Within DFT (r2SCAN), Nb3In on H-terminated diamond(111) is found to have an interfacial energy per unit area (γ_int) of 0.71 J/m2.
Within r²SCAN+rVV10, P4/nmm ZrSiS(001) on top of R3̄m NaInS₂(101̄4) is found to have a d_min (film–substrate) of 3.23 Å and a dipole potential step across the interface of 0.05 eV.